Computed values

## ordered W0.75Mo0.25O2 (Cm), neutral vacancy on the tungsten sublattice (VW) (site 1 of 3), 36-atom cell
r2SCAN results
near-Fermi-level density of states (DOS, window half-width ≈ 0.4 eV): 0.240 states/eV per atom

## Sn2Au2Sb (Cmc21), cadmium replacing tin (CdSn) (next to 3 Au and 1 Sb), 1 in 12
PBEsol results
near-Fermi-level density of states (DOS, window half-width ≈ 0.4 eV): 0.380 states/eV per atom

## Sn2NbZrS8 (Pm), indium replacing tin (InSn) (site 2 of 2), 1 in 8
mBEEF results
near-Fermi-level density of states (DOS, window half-width ≈ 0.4 eV): 0.193 states/eV per atom

## nickel(II) aluminate spinel, tin replacing aluminum (SnAl), 1 in 16
r²SCAN+rVV10 results
remark: doubtful: the cells may be in different spin or electronic states, so their differences needn't come from the stated change
near-Fermi-level density of states (DOS, window half-width ≈ 0.4 eV): 0.217 states/eV per atom
highest spin moment of any atom: 1.609 μB

## Hf2Ge (I4/mcm)
HSEsol results
near-Fermi-level density of states (DOS, window half-width ≈ 0.4 eV): 0.274 states/eV per atom

## Co5Hf2B4 (Fmmm)
PBEsol results
near-Fermi-level density of states (DOS, window half-width ≈ 0.4 eV): 0.549 states/eV per atom

## MoCo4 (C2/m)
SOGGA results
near-Fermi-level density of states (DOS, window half-width ≈ 0.4 eV): 1.315 states/eV per atom
spin polarization near the Fermi level: -33.06 %
highest spin moment of any atom: 1.128 μB

## Al6CuPt (Pmmm), zinc replacing aluminum (ZnAl) (site 1 of 3), 1 in 24
r²SCAN+D3(BJ)+SOC results
near-Fermi-level density of states (DOS, window half-width ≈ 0.4 eV): 0.348 states/eV per atom